Relaxed structures from a DFT study of Ga on As's site next to Ga on As's site in GaAs (F-43m)

They can include metastable forms, forms that only their symmetry keeps from distorting, and reference structures, such as a clean host or a free molecule. Many lattices were held, and may come from another functional. Learned potentials proposed many of the starting structures, and made any amorphous part.

A supercell with the defect (106 As and 110 Ga atoms, charge -2), relaxed in r2SCAN:
216
Lattice="0 0 -17.0037 17.0042 0 0 0 -17.0043 0" pbc="T T T"
Ga 0.005 -11.33 -16.998
Ga 2.829 -8.453 -16.982
Ga 14.174 -8.494 -16.991
Ga 5.651 -5.66 -16.997
Ga 11.335 -5.667 -17.002
Ga 0.015 -0.002 -17.002
Ga 2.847 -2.793 -16.939
Ga 16.972 -5.462 -16.788
As 4.359 -1.352 -15.652
As 1.446 -15.582 -15.61
As 7.121 -15.552 -15.595
As 12.72 -15.563 -15.605
As 4.251 -12.751 -15.59
As 15.591 -12.755 -15.587
As 9.924 -12.738 -15.589
As 1.416 -9.907 -15.582
As 7.088 -9.922 -15.587
As 12.754 -9.919 -15.585
As 4.259 -7.074 -15.552
As 9.918 -7.088 -15.588
As 15.568 -7.079 -15.564
As 12.748 -4.251 -15.587
As 7.088 -4.25 -15.587
As 9.916 -1.415 -15.589
As 15.509 -1.384 -15.62
Ga 1.556 -4.095 -15.437
Ga 8.499 -17.001 -14.169
Ga 14.13 -16.968 -14.187
Ga 0.011 -14.196 -14.188
Ga 5.675 -14.168 -14.169
Ga 11.325 -14.158 -14.17
Ga 2.83 -11.336 -14.169
Ga 8.499 -11.336 -14.171
Ga 14.176 -11.337 -14.169
Ga 5.673 -8.503 -14.173
Ga 11.322 -8.517 -14.171
Ga 8.498 -5.671 -14.171
Ga 5.653 -2.832 -14.171
Ga 11.332 -2.834 -14.169
Ga 16.808 -2.841 -14.166
Ga 2.846 -0.066 -14.211
Ga 0.009 -8.48 -14.15
Ga 14.121 -5.706 -14.148
Ga 2.84 -5.609 -14.136
Ga 1.556 -1.568 -12.909
As 4.26 -15.598 -12.795
As 9.919 -15.584 -12.752
As 15.576 -15.594 -12.767
As 1.416 -12.765 -12.758
As 12.754 -12.754 -12.754
As 7.088 -12.749 -12.753
As 4.25 -9.92 -12.751
As 15.59 -9.92 -12.751
As 9.915 -4.253 -12.751
As 7.088 -1.417 -12.754
As 12.748 -1.417 -12.753
As 9.92 -9.934 -12.75
As 1.442 -7.091 -12.73
As 7.115 -7.115 -12.746
As 12.713 -7.113 -12.731
As 4.346 -4.306 -12.698
As 15.501 -4.289 -12.715
Ga 16.972 -0.217 -11.542
Ga 2.829 -14.223 -11.361
Ga 2.84 -2.869 -11.395
Ga 8.497 -14.173 -11.335
Ga 14.174 -14.179 -11.348
Ga 0.004 -11.345 -11.339
Ga 5.655 -11.348 -11.336
Ga 11.34 -11.343 -11.337
Ga 2.829 -8.509 -11.322
Ga 8.51 -8.526 -11.33
Ga 14.171 -8.51 -11.329
Ga 0.012 -5.669 -11.335
Ga 5.733 -5.692 -11.312
Ga 11.309 -5.682 -11.322
Ga 14.121 -2.855 -11.298
Ga 8.498 -2.833 -11.333
Ga 5.651 -0.007 -11.345
Ga 11.334 -0.002 -11.337
As 1.376 -15.7 -10.032
As 7.08 -15.591 -9.923
As 12.756 -15.59 -9.922
As 4.232 -12.776 -9.929
As 9.92 -12.756 -9.919
As 15.591 -12.766 -9.924
As 1.416 -9.932 -9.909
As 7.077 -9.93 -9.916
As 12.755 -9.929 -9.914
As 4.261 -7.09 -9.914
As 9.909 -7.103 -9.901
As 15.586 -7.087 -9.917
As 1.442 -4.274 -9.913
As 7.115 -4.258 -9.889
As 12.713 -4.272 -9.891
As 4.259 -1.453 -9.93
As 9.918 -1.416 -9.916
As 15.568 -1.44 -9.925
Ga 0.019 -14.233 -8.564
Ga 2.829 -0.022 -8.552
Ga 5.66 -14.177 -8.508
Ga 11.339 -14.174 -8.506
Ga 2.83 -11.351 -8.502
Ga 8.5 -11.341 -8.502
Ga 14.179 -11.346 -8.502
Ga 0.001 -8.504 -8.5
Ga 5.662 -8.506 -8.498
Ga 11.343 -8.51 -8.494
Ga 2.829 -5.683 -8.495
Ga 8.51 -5.674 -8.478
Ga 14.171 -5.675 -8.495
Ga 0.009 -2.854 -8.524
Ga 5.673 -2.831 -8.501
Ga 11.322 -2.833 -8.487
Ga 8.497 0.001 -8.504
Ga 14.174 -0.013 -8.51
As 4.235 -15.596 -7.105
As 9.92 -15.587 -7.087
As 15.592 -15.594 -7.098
As 1.407 -12.776 -7.108
As 7.081 -12.755 -7.088
As 12.754 -12.755 -7.086
As 4.245 -9.923 -7.081
As 9.917 -9.922 -7.082
As 15.588 -9.922 -7.082
As 1.416 -7.095 -7.072
As 7.077 -7.088 -7.074
As 12.756 -7.09 -7.075
As 4.25 -4.253 -7.084
As 9.92 -4.254 -7.07
As 15.59 -4.253 -7.084
As 1.416 -1.422 -7.097
As 7.088 -1.417 -7.082
As 12.754 -1.419 -7.085
Ga 2.831 -14.17 -5.682
Ga 8.5 -14.17 -5.673
Ga 14.18 -14.171 -5.677
Ga 0.005 -11.337 -5.667
Ga 5.665 -11.336 -5.668
Ga 11.338 -11.337 -5.668
Ga 2.83 -8.502 -5.653
Ga 8.5 -8.502 -5.663
Ga 14.179 -8.503 -5.658
Ga 0.004 -5.665 -5.659
Ga 5.655 -5.668 -5.656
Ga 11.341 -5.667 -5.661
Ga 2.83 -2.834 -5.668
Ga 8.499 -2.832 -5.668
Ga 14.176 -2.834 -5.667
Ga 0.005 -0.005 -5.675
Ga 5.657 -0.001 -5.679
Ga 11.343 0 -5.675
As 1.417 -15.577 -4.263
As 7.08 -15.583 -4.262
As 12.757 -15.583 -4.259
As 9.918 -12.751 -4.253
As 15.589 -12.751 -4.253
As 4.246 -12.749 -4.256
As 7.088 -4.251 -4.255
As 12.754 -4.25 -4.25
As 4.251 -1.414 -4.253
As 9.924 -1.415 -4.267
As 1.407 -9.896 -4.228
As 7.081 -9.916 -4.249
As 12.754 -9.918 -4.249
As 4.232 -7.075 -4.229
As 9.92 -7.085 -4.249
As 15.591 -7.08 -4.238
As 1.416 -4.246 -4.239
As 15.591 -1.417 -4.25
Ga 8.517 -16.996 -2.86
Ga 2.83 -16.99 -2.842
Ga 14.173 -16.999 -2.839
Ga 0.002 -14.17 -2.834
Ga 5.663 -14.165 -2.839
Ga 11.345 -14.164 -2.841
Ga 2.831 -11.322 -2.835
Ga 8.5 -11.332 -2.834
Ga 14.18 -11.327 -2.833
Ga 5.66 -8.496 -2.828
Ga 11.339 -8.498 -2.83
Ga 0.019 -8.441 -2.771
Ga 8.497 -5.669 -2.832
Ga 14.174 -5.656 -2.826
Ga 2.829 -5.643 -2.781
Ga 0.012 -2.816 -2.808
Ga 5.675 -2.835 -2.836
Ga 11.325 -2.834 -2.846
As 7.121 -1.409 -1.452
As 4.262 -15.58 -1.424
As 9.916 -15.573 -1.431
As 15.588 -15.587 -1.417
As 1.417 -12.741 -1.427
As 7.08 -12.743 -1.421
As 12.757 -12.745 -1.421
As 4.235 -9.899 -1.408
As 9.92 -9.917 -1.417
As 15.592 -9.906 -1.41
As 7.08 -7.081 -1.413
As 12.756 -7.082 -1.414
As 9.919 -4.252 -1.42
As 4.26 -4.209 -1.407
As 15.576 -4.237 -1.41
As 1.446 -1.394 -1.423
As 12.72 -1.398 -1.441
As 1.376 -6.972 -1.304
Ga 5.744 -16.973 -0.032
Ga 11.316 -16.994 -0.01
Ga 2.83 -14.163 -0.014
Ga 14.173 -14.165 -0.005
Ga 8.517 -14.144 -0.008
Ga 5.657 -11.325 0.001
Ga 11.342 -11.329 0
Ga 8.497 -8.5 -0.001
Ga 8.499 -2.835 -0.003
Ga 14.13 -2.817 -0.036
